How well do first-principles methods describe CdCl2·H2O (Pnma)?

### Formation energy
| source | value | notes |
|---|---|---|
| lab | -164.13 kcal/mol for CdCl2(H2O), or -1.1862 eV/atom | formation enthalpy, 298 K |
| lab | -688.4 kJ/mol for CdCl2(H2O), or -1.189 eV/atom | formation enthalpy, 298 K |
| lab | -688 kJ/mol for CdCl2(H2O)1, or -1.19 eV/atom | formation enthalpy, 298 K |
| r²SCAN+rVV10 | -1.228 eV/atom | calculated |